Q: What does HSE06 hybrid DFT give for interstitial Zn in diamond-cubic Ge (Fd-3m) (at the measured lattice, charge +1, spin 1/2, about Td symmetry, nucleus: Ge with 4 Ge at 2.44 to 2.45 Å, 5.02 Å from the atom with the most spin, mean of 4 alike) (remark: probably depends on the cell's size; the isotropic part lacks core polarization)?
A: The smallest-magnitude principal value of the ⁷³Ge hyperfine tensor is -31.3 MHz, the ⁷³Ge A-tensor principal component (second largest in magnitude) is -31.3 MHz and the largest-magnitude principal value of the ⁷³Ge hyperfine tensor is -39.8 MHz.

Q: What does r2SCAN meta-GGA give for a Si–O defect pair (Si_La–O_i) in A-lanthanum sesquioxide (charge -1, at a 4-fold site of O, C1 but nearly Cs symmetry, local vibrational mode: the 3rd highest of 5) (remark: its lab check passed, but had no case like this; the structure may be metastable in r2SCAN)?
A: The harmonic frequency ω is 792 cm-1 and the harmonic wavenumber for ²⁸Si → ³⁰Si isotopic substitution at the Si atom of the defect is 781 cm-1.

Task: estimate the r2SCAN meta-GGA result for Sb incorporated on the Hf sublattice in hafnon (hafnium(IV) silicate) (total magnetization (μB): 0 for q = -3, 1 for q = -4) (remark: one charge is never the lowest (negative U); such values missed their lab check).
Answer: reorganization energy in charge state -3, from the optimized geometry of charge state -4 1.40 eV, Huang–Rhys factor in charge state -3, starting from the geometry of charge state -4 45, effective vibrational quantum ħΩ at charge -3 along the generalized coordinate Q between charge states -3 and -4 26 meV, effective vibrational quantum ħΩ at charge -4 along the generalized coordinate Q between charge states -3 and -4 25 meV and luminescence band width at 0 K for capture of a hole by the defect with charge -4 0.56 eV

Task: estimate the PBEsol on HSE06 geometries result for a Ga–S defect pair (Ga_As–S_As) in gallium monoarsenide (charge +1, spin 1, about Cs symmetry, nucleus: Ga with 3 As at 2.43 to 2.47 Å and 1 Ga at 2.52 Å, 2.52 Å from the atom with the most spin, mean of 2 alike) (remark: the ground state is unsure).
Answer: Voronoi atomic spin population ρ 0.147 electrons

Q: What does detailed balance with unit sticking on optB88-vdW//rev-vdW-DF2 give for AlHI2 on the Al-terminated (100) surface of NiAl (remark: the same calculation in rev-vdW-DF2 missed its lab check on binding energies)?
A: The common logarithm of the desorption rate coefficient k_des in s⁻¹ at 200 °C is -13.7, the common logarithm of the desorption rate coefficient k_des in s⁻¹ at 300 °C is -8.4 and the common logarithm of the desorption rate coefficient k_des in s⁻¹ at 400 °C is -4.7.

Task: estimate the r2SCAN meta-GGA result for an O atom (bonded to 4 Zn; 1.65 Å from the defect) at interstitial H (charge +1; as a hydroxyl; nearest metals Ga at 2.4 Å, Zn at 2.6 Å, Zn at 2.6 Å, Ga at 2.6 Å and Zn at 2.7 Å) in amorphous gallium zinc oxide with an atomic Ga:Zn ratio of 1:1 (remark: such values missed their lab check; a learned potential made the glass).
Answer: ¹⁷O C_Q 2.43 MHz and EFG asymmetry parameter η 0.85

Q: What does optB88-vdW on rev-vdW-DF2 geometries give for an ordered monolayer of the alcohol C8H18O (R-OH → RO* + ½ H2, R = octyl) on bare Cu(100) surface (molecular coverage 4.51 nm⁻², 2 per periodic cell) (remark: this kind of calculation missed its lab check; such changes were mostly too negative; noisy by about 0.05 eV)?
A: The work-function modification Δϕ due to the coating is -1.48 eV.

Task: estimate the HSE06 hybrid DFT result for Na incorporated on the Al sublattice in aluminium nitride (charge +2, spin 1, about C3v symmetry, nucleus: N with 4 Al at 1.86 to 1.90 Å, 2.86 Å from the atom with the most spin, mean of 6 alike) (remark: the ground state is unsure; may be spin-contaminated).
Answer: isotropic part of the nitrogen-14 hyperfine tensor 1.78 MHz, nitrogen-14 anisotropic hyperfine parameter (A∥ − a)/2 1.50 MHz, C_Q(¹⁴N) 0.14 MHz, EFG asymmetry parameter η 0.63, Voronoi atomic spin population ρ 0.051 electrons and l = 0 projected spin population in the atom's PAW sphere 0.002 electrons

Q: What does r2SCAN meta-GGA give for a Ga dangling bond (backed by two As and one O) with added NH2 near the interface of Al2O3 on cation-terminated In0.5Ga0.5As(001) (in In0.5Ga0.5As, 0.3 Å from the lower cation-terminated In0.5Ga0.5As(001)/Al2O3 interface (no. 2)) (remark: one site in one model; shallow levels aren't counted; a lower structure may be missing; the passivant also bonds to other atoms)?
A: The q (E_VBM ≤ E_F ≤ E_CBM, In0.5Ga0.5As) is 0.00 e.

Q: What does LAK on r²SCAN geometries give for a Ga atom (bonded to 5 O; to 4 O without the defect; 3.67 Å from the defect) at an O vacancy (charge +2; the missing O was bonded to 2 In and 2 Ga; nearest metals Ga at 2.3 Å, In at 2.3 Å, Ga at 2.4 Å, In at 2.6 Å and Ga at 3.4 Å) in amorphous indium gallium oxide with an atomic In:Ga ratio of 3:1 (remark: such values missed their lab check; a learned potential made the glass; includes a lasting rearrangement of the glass)?
A: The ⁷¹Ga quadrupole coupling constant (C_Q) is 12.3 MHz.

Q: What does rev-vdW-DF2 give for the reaction HfH(cyclo[CCHCHCHCH])Cp(NH)* → HfHCp(NH)* + cyclo[CCHCHCHCH]* on Hf/N-terminated HfN(100) (remark: this method puts whole depositions too far uphill)?
A: The ΔE_rxn (species adsorbed separately) is 0.67 eV.

Task: estimate the r2SCAN meta-GGA result for an H atom (neighbours Ga at 1.65 Å (which has 4 O), Ga at 1.80 Å (5 O); nearest O at 2.23 and 2.36 Å) at interstitial H (charge -1; as H on metal; nearest metals Ga at 1.7 Å, Ga at 1.8 Å, Ga at 2.6 Å, Ga at 2.9 Å and Ga at 3.2 Å) in amorphous Ga2O3 (remark: such values missed their lab check, which had only other elements; a learned potential made the glass; usually not the lowest form at this charge).
Answer: ²H quadrupole coupling constant C_Q 0.082 MHz and EFG asymmetry parameter η 0.04